First-principles data

Ta2B in I4/mcm; r²SCAN; K0: 261 GPa
La4NiAu in P2_1/m; r²SCAN; K0: 36 GPa
Y3Mg3RhAu2 in P-62m; r²SCAN; K0: 78 GPa
LaYS3 in P2_1/m; r2SCAN+rVV10; K0: 74 GPa
β-ZrI2; r2SCAN+rVV10; K0: 27 GPa
Mg6Rh5Ag in Cmmm; r²SCAN; K0: 117 GPa
C13H16N2O3 in P-1; r2SCAN+rVV10; K0: 16 GPa
Ca2Pt2Ga in C2/c; r²SCAN; K0: 84 GPa
SrAuAl6 in P4/mmm; r²SCAN; K0: 76 GPa
Ba4SiP4 in P4_2/nmc; r2SCAN+rVV10; K0: 44 GPa
C6H4CrErNO6 in P2_12_12_1; r2SCAN+rVV10; K0: 50 GPa
RbEuPO4 in Pnma; r²SCAN; K0: 63 GPa
alpha-GaO(OH) in Pnma; r²SCAN; K0: 141 GPa
Cd3BeTe4 in P-43m; r2SCAN+rVV10; K0: 46 GPa
murdochite-type Mg6MnO8; r2SCAN+U; K0: 152 GPa
TlAgTeO3 in Iba2; r2SCAN+rVV10; K0: 32 GPa